We ran HISS+SOC on a Hg2MgSeTe2(0 1 0) slab in Cm (6.8-Å-thick slab) (remark: doubtful: it includes the strain energy of another functional's geometry) and found that its specific surface energy is 0.3 J m-2.
We ran r2SCAN on the (010) surface of Sc3GaN4 in C2/m (4.7 Å film) and found that its specific surface energy is 2.9 J m-2.
When a slab model of the (100) surface of BaGa2Pt2 (thickness t ≈ 9 Å) is calculated with MS-B86bl, the WF is 3.3 eV.
When a neutral Ga interstitial in Sr3Ga2As4 in C2/c (36-atom cell, from the pure elements) is calculated with PET-OMat-S (machine-learned potential), the formation energy E_f is 1.3 eV.